## trigonal Hf3SSe2Te3 (P3m1)
r²SCAN+D3(BJ) results
density of electronic states g(E) within roughly 0.4 eV on either side of the Fermi level: 0.201 states/eV per atom

## In5AlN6 (R3), C substituting for N (site 3 of 4), 1 in 12
PBE results
a-axis length: 6.057 Å
lattice parameter c: 17.18 Å
⟨dNN⟩ (dopant site, 4-fold coordination): 2.157 Å
volume change per atom: 0.921 %

## tetragonal RhCuAl4 (I422), (100) surface plane, 12.1 Å thick film
r2SCAN results
calculated Eg: 0.00 eV

## Sn3SSe2 (P-3m1), (10-10) surface, 14.4 Å film
LDA results
remark: doubtful: it includes the strain energy of another functional's geometry
surface formation energy: 0.48 J/m^2

## tetragonal NbAs (I41md), (110) surface plane, 8.5 Å thick film
TPSS results
VBM depth below vacuum: 3.95 eV

## willemite-II Si3N4 (I-43d), C substituting for N, 1 in 16
PBEsol results
a-axis length: 6.483 Å
⟨dNN⟩ (dopant site, 3-fold coordination): 1.823 Å
volume change per atom: 1.182 %

## alpha-cristobalite-like CO2, (100) surface plane, 4.1 Å thick film
PBEsol results
VBM depth below vacuum: 8.07 eV

## orthorhombic BiSeCl (Pnma), (001) surface plane, 7.5 Å thick film
AM05 results
electron affinity (EA): 3.99 eV

## cubic BaPtP (P213)
PBEsol results
density of electronic states g(E) within roughly 0.4 eV on either side of the Fermi level: 0.404 states/eV per atom

## rock-salt AgCl (Fm-3m), (001) surface, 14.0 Å film
HSE06@PBE results
VBM depth below vacuum: 6.68 eV
experiment: AgCl (Fm-3m): ionisation energy = 7.55 eV (UPS)

## cubic Pb4TeS3 (Pm-3m)
rev-vdW-DF2 results
GH: 27.34 GPa
aggregate Young's modulus Y (VRH): 68.86 GPa
Poisson's ratio (Hill): 0.259
longitudinal wave velocity of the polycrystalline aggregate: 3.403 km/s
polycrystalline shear wave velocity: 1.940 km/s
Debye temperature (elastic): 206.4 K

## rhombohedral B2Al3P4As (R3m), neutral P vacancy (VP) (site 3 of 4), 40-atom cell, chemical potentials of the pure elements
PBEsol results
defect formation energy: 3.07 eV

## rhombohedral alite (Ca3SiO5), Cl dopant on an O site (ClO) (site 6 of 9), 1/15 substitution
PBEsol results
a-axis length: 7.166 Å
lattice parameter c: 25.94 Å
mean distance between the dopant and the closest atom: 2.575 Å
volume change per atom: 5.611 %

## monoclinic YCBr (C2/m), nanosheet, 1 monolayer
LDA results
workfunction: 4.94 eV

## rhombohedral HgZnSe2 (R3m), (11-20) surface plane, 8.5 Å thick film
PBE+D3(BJ) results
calculated Eg: 1.03 eV

## rhombohedral Ga2PSb (R3m), neutral antisite Ga on the P sublattice (GaP), 28-atom host supercell
PBE results
density of electronic states g(E) within roughly 0.4 eV on either side of the Fermi level: 0.215 states/eV per atom